First-principles data

Task: estimate the r2SCAN+D3(BJ)-ATM result for Be2CdZnSe4 (P3m1).
Answer: hole effective mass (harmonic mean over directions) 0.472 m_e

Q: What does DFT (PBEsol) give for CsMg2Zn2As3 (Pmmm)?
A: The hole effective mass (harmonic mean over directions) is 0.251 m_e, the Voigt–Reuss–Hill shear modulus is 21.93 GPa, the Hill Young's modulus E_H is 53.73 GPa, the Hill-averaged Poisson ratio is 0.225 and the longitudinal wave speed c_L in a polycrystal is 3.673 km s⁻¹.

Task: estimate the HSE06 hybrid DFT result for AgTlTe (Pnma) (+1.6% biaxial strain in the (001) plane, other dimensions held).
Answer: calculated smallest valence-to-conduction band gap at the same k-point 1.215 eV, strain energy per atom 3.356 meV/atom and average in-plane stress (tensile positive) 1.116 GPa

Task: estimate the mBEEF result for Pt2NiAl3 (R3m) (remark: doubtful: it includes the strain energy of another functional's geometry).
Answer: formation energy from the elements -0.8 eV/atom